Computed values

In2O3 (amorphous), In atom (bonded to 6 O; 2.73 Å from the defect) (the higher in coupling of 2 such) at interstitial H (charge -1; as a hydroxyl; nearest metals In at 2.6 Å, In at 2.7 Å, In at 2.7 Å, In at 2.7 Å and In at 2.9 Å) / HSE06 on r²SCAN geometries (remark: such values missed their lab check, which had only other elements; a learned potential made the glass; it may ionize in a larger cell; metals trap two of the electrons, and in HSE06 such forms are almost never as stable as charge +1) / ¹¹⁵In quadrupole coupling C_Q (eQV_zz/h) 205 MHz
amorphous InZnO_x (In/Zn = 2/1), In atom (bonded to 5 O and 1 H; to 5 O without the defect; 1.98 Å from the defect) at two interstitial H from a split H2 (charge 0; as one H on metal and a hydroxyl; the metals nearest to either H are Zn at 1.8 Å, In at 2.0 Å, Zn at 2.5 Å, In at 2.6 Å and In at 2.6 Å) / DFT (r2SCAN) (remark: such values missed their lab check, which had only other elements; a learned potential made the glass) / ¹¹⁵In quadrupole coupling C_Q (eQV_zz/h) -134 MHz / electric-field-gradient (EFG) asymmetry η 0.49
amorphous InZnO_x (In/Zn = 5/1), In atom (bonded to 5 O at 2.10 to 2.21 Å), quenched, defect-free, sample ID 6 / LAK on r²SCAN geometries (remark: such values missed their lab check, which had only other elements; a learned potential made the glass) / ¹¹⁵In quadrupole coupling C_Q (eQV_zz/h) 131 MHz
amorphous mixed oxide of indium, gallium and zinc in the atomic proportions 3:2:1, In atom (with a share of the trapped electrons; neighbours O at 2.11, 2.22 and 2.25 Å; nearest metal In at 2.92 Å; 2.64 Å from the defect) at interstitial H (charge -1; as a hydroxyl; nearest metals Ga at 2.3 Å, Ga at 2.5 Å, In at 2.6 Å, In at 3.1 Å and In at 3.2 Å) / LAK on r²SCAN geometries (remark: such values missed their lab check, which had only other elements; a learned potential made the glass; metals trap two of the electrons, and in HSE06 such forms are almost never as stable as charge +1; includes a lasting rearrangement of the glass) / ¹¹⁵In quadrupole coupling C_Q (eQV_zz/h) -353 MHz / electric-field-gradient (EFG) asymmetry η 0.29